Calculated properties

Task: estimate the DFT-r2SCAN result for Sr2AuSb [Fm-3m].
Answer: bulk modulus 41 GPa

Q: What does DFT-r2SCAN give for Sn2Pb3Si3 [Cmm2]?
A: The volume is 30.9 Å³/atom.

Q: What does WC give for Na2AlGaS4 [I-42m]?
A: The lowest optical phonon at the zone centre (negative if imaginary) is 81.55 cm⁻¹.

Q: What does r²SCAN+D3(BJ) give for CsRb₂MgBr₅ [Immm] ((100) in-plane biaxial strain of -1.5%)?
A: The volume is 35.6 Å³/atom.